Simulation summary

When hexagonal Ti(0001) on a hexagonal Pt2Si3(0001) substrate is calculated with r²SCAN+rVV10, the separation work is 4.40 J/m², the shortest film–substrate distance is 2.48 Å and the contact potential Vc is 0.25 eV.
We ran r²SCAN+rVV10 on R-3m Sb(0001) on Fm-3m ScSe(100) and found that its separation work is 0.76 J/m², its shortest film–substrate distance is 3.02 Å and its contact potential Vc is 1.36 eV.
We ran r²SCAN+rVV10 with HSE06 band edges on hexagonal Ti2AlC(0001)/cubic CuBr(110) (remark: this method failed a lab check: a barrier's change between two metals on one substrate) and found that its n-type Schottky barrier height is 0.57 eV and its p-type Schottky barrier height is 1.62 eV.
When crystalline Hf3Nb/Al2O3, interfacial oxygen 4.5 nm⁻² is calculated with r²SCAN with HSE06 band edges (remark: a learned potential made the glass; doubtful), the p-type Schottky barrier height is 4.714 eV.